Computed values

Q: What does GGA-PBEsol give for Zn3S2Se (space group P6_3mc) (at 8 GPa)?
A: The volume per atom is 18.5 Å³/atom.

Task: estimate the LDA result for Pd3In (space group Pm-3m).
Answer: volume per atom 15.2 Å³/atom

Q: What does SevenNet-l3i5+D3(BJ) (machine-learned potential) give for Ga2Al5P7 (space group R3m)?
A: The volume per atom is 20.2 Å³/atom.

Task: estimate the GGA-PBEsol result for Ag2Al2GeO6 (space group C2/m).
Answer: volume per atom 11.2 Å³/atom